Neutral interstitial Sc (Sc_{i}) in ScPt2Zn (space group P6_3/mmc, hexagonal) (pure-element reservoirs, 32-atom supercell) was studied in PBEsol, where its formation energy E_f equals -1.4 eV.
Within HSE06, the (0001) face of TaCo2Ni (space group R-3m, rhombohedral) (thickness t = 18.5 Å) (remark: doubtful: it includes the strain energy of another functional's geometry) is found to have a surface energy per unit area of 0.5 J m-2.